r2SCAN meta-GGA predicts that MnCoP (P-62m) has an electronic density of states near the Fermi level (within about 0.2 eV) of 0.380 states/eV per atom, a spin polarization near E$_F$ of -49.01 %, a Hill-averaged shear modulus G$_H$ of 110.5 GPa, a Hill-averaged Young's modulus of 272.6 GPa, a c$_{11}$ of 327.1 GPa and a c$_{12}$ of 104.2 GPa. HLE17 gives ordered Cs$_{0.5}$K$_{0.5}$InF$_3$ (R3) (+2.4% (10-10) biaxial strain) a theoretical band gap E$_g$ of 3.8 eV. DFT (PBEsol) predicts that K$_2$AgLaCl$_6$ (Fm-3m) (remark: without LO-TO splitting) has a highest-frequency Γ mode without LO–TO splitting of 299 cm⁻¹. mBEEF predicts that Y$_3$VCo$_8$ (R3m) has a net spin moment of 0.9 μB/atom. r2SCAN meta-GGA predicts that WNi$_3$ (P6$_3$/mmc) (+2.4% (11-20) biaxial strain) has a strain component in the direction normal to (11-20) of -1.779 %. HSE06 hybrid DFT predicts that FrAgSnCl$_2$F$_4$ (C2) (+1.6% (001) biaxial strain) has a cell parameter a of 6.768 Å, a cell parameter along the b axis of 10.92 Å, a cell length c of 6.690 Å, a theoretical density of 4.066 g/cc, a mean nearest-neighbour (NN) spacing of 2.276 Å and a shortest bond length from Cl to its first coordination sphere of 2.447 Å. DFT (PBEsol) gives Sr$_2$VNbO$_6$ (C2/m) (ferromagnetic) (remark: doubtful) a spin polarization near E$_F$ of 34.68 % and a maximum local spin moment of 0.609 Bohr magnetons. PET-OMat-S (machine-learned potential) predicts that Cr$_2$MoAg$_{12}$ (I4/m) has a c$_{44}$ of 54.16 GPa, a Poisson's ratio (Voigt–Reuss–Hill average) of 0.327, an isotropic aggregate V$_P$ of 3.699 km s⁻¹, a polycrystalline transverse sound velocity of 1.875 km s⁻¹ and a θ$_D$^el of 241.2 K. DFT-LDA gives Fe$_4$IrCoSi$_2$ (P-4m2) (remark: doubtful: it includes the strain energy of another functional's geometry) a formation energy of -0.4 eV/atom. DFT (PBEsol) gives PtBi$_2$ (C2/m) a theoretical band gap E$_g$ of 0.0 eV. As measured, PtBi2 (β, Pa-3) has a band gap of 0 eV (a metal, no gap). r2SCAN meta-GGA predicts that ordered Sr$_{0.25}$Ca$_{1.75}$Ni (P1) (+3% (100) biaxial strain) has a cell parameter a of 7.284 Å, a cell parameter along the b axis of 7.476 Å, a cell length c of 8.051 Å, a theoretical density of 2.681 g/cc, a mean nearest-neighbour (NN) spacing of 2.715 Å and a shortest bond length from Ni to its first coordination sphere of 2.296 Å. AM05 predicts that Co$_2$O (Pnnm) has a net spin moment of 1.3 μB/atom. MACE-MPA-0 (machine-learned potential) gives Fe$_4$Ti$_3$Si (Im-3m) a volume of 12 Å³/atom. LAK gives ScPdSn (P-62m) (-2% strain applied along the [0001] axis) an electronic density of states near the Fermi level (within about 0.2 eV) of 0.322 states/eV per atom. r2SCAN meta-GGA predicts that LaZnAl$_2$Ge (I4mm) has a volume of 20 Å³/atom. DFT-LDA predicts that MnAgF6 (R-3) has a net spin moment of 0.3 μB/atom.